Simulation summary

When tetragonal tantalum monohydride (space group P4/nmm, tetragonal) is calculated with r2SCAN, the ΔEf is -0.19 eV per atom.
We ran r2SCAN on B2 lithium auride and found that its energy width of the hyperbolic regime is 0.00 eV, its C* value in CIELAB colour space is 6, its L* is 93, its a* (CIE 1976 L*a*b*) is -3, its b* is 5 and its smallest principal value of ħω_p is 7.68 eV.
When rhombohedral CuPd2Li (space group R-3m, rhombohedral) is calculated with r2SCAN, the ΔEf is -0.23 eV per atom.
We ran r2SCAN+rVV10 on orthorhombic InZn2Ge2As5 (space group C222_1, orthorhombic) and found that its magnetization M is 0.00 Bohr magnetons per atom.
When B3 magnesium sulphide (temperature: 300, mass of: S, mass: 79.0) is calculated with Boltzmann equation in r2SCAN+rVV10, with S's mass set to 79, the relative coherence contribution to the lattice thermal conductivity at 300 K (BTE, r2SCAN, one element's mass changed) is 0.0 %, the Γ_4ph/Γ_total of heat-carrying phonons at 300 K (r2SCAN, BTE, mass of one element changed) is 15 % and the Λ50 at 300 K (phonon BTE, r2SCAN, mass of one element changed) is 89.4 nm.
When tetragonal K2TeI2Br4 (space group I4/m, tetragonal) is calculated with HSE06, the calculated direct gap Eg^dir is 2.70 eV.
When B2 AlIr is calculated with r2SCAN, the phonon-limited resistivity at 300 K along the most conductive direction (r2SCAN) is 3.28 micro-ohm cm, the maximum-to-minimum directional resistivity ratio from the r²SCAN functional is 1, the ρph(77 K) from Ziman's formula with r2SCAN is 0.48 micro-ohm cm, the relative temperature coefficient of the electron-phonon resistivity, d(ln ρ)/dT, at 300 K is 0.38 % per K, the Drude mean free time of electrons at 300 K from the r2SCAN functional is 78.6 fs and the r2SCAN plasma frequency is 4.36 eV.
When tetragonal CuLi2Si2 (space group I4_1/amd, tetragonal) is calculated with r2SCAN, the electrical resistivity due to phonon scattering at 300 K along the least resistive direction is 10.25 micro-ohm cm, the ratio of the resistivity along the least conductive direction to that along the most conductive is 1.52, the ρph(77 K) from Ziman's formula with r2SCAN is 0.94 micro-ohm cm, the phonon-limited temperature coefficient of resistivity α (r2SCAN, 300 K) is 0.42 % per K, the Drude mean free time of electrons at 300 K from the r2SCAN functional is 16.2 fs and the r2SCAN plasma frequency is 5.11 eV.
We ran rev-vdW-DF2 on AlNBr4 (space group C2/m) and found that its magnetization M is 0.00 Bohr magnetons per atom.
We ran r2SCAN+D4, averaged at 300 K on orthorhombic CdBiO2I (space group Cmcm, orthorhombic) and found that its average hole effective mass is 0.96 m_e.
We ran r2SCAN on orthorhombic cesium germanium tribromide (space group Cmc2_1, orthorhombic) and found that its magnetization M is 0.00 Bohr magnetons per atom.
When Th3AlSi3H2 (space group P-62m) is calculated with r2SCAN, the mass per unit volume is 7.35 g cm⁻³, the cohesive energy Ec is 5.06 eV per atom and the N(EF) is 0.372 per eV per atom.
When NH3OF4 (space group R3) is calculated with r2SCAN+rVV10, the ΔEf is -1.25 eV per atom.
When rhombohedral Li2SbAsTe4 (space group R-3m, rhombohedral) is calculated with r2SCAN+rVV10, the frequency of the softest optical mode at the Brillouin-zone center is -48 1/cm and the maximum phonon frequency ω_max at Γ (with NAC) is 283 1/cm.
We ran r2SCAN on monoclinic Ti3Se2S4 (space group C2/m, monoclinic) and found that its magnetization M is 0.00 Bohr magnetons per atom.
When cadmium dolomite (Mg0.5Cd0.5CO3) is calculated with r2SCAN, the m*_DOS,e is 1.35 m_e, the electron effective mass in the lightest direction is 0.64 m_e, the electron effective mass in the heaviest direction is 6.24 m_e, the energy separation to the next conduction band at the CBM is 1.55 eV, the DOS effective mass md* for holes is 14.63 m_e and the smallest principal effective mass of holes is 2.47 m_e.